DFT results

DFT-r2SCAN predicts that Au2Ni4In2BC (space group I4/mmm) has a mass density of 10.92 g cm⁻³, an average nearest-neighbour interatomic distance of 2.135 Å, a lattice parameter a of 5.570 Å, a length of lattice vector c of 8.637 Å and a mean distance between the gold site and the 2 closest atoms of 2.159 Å.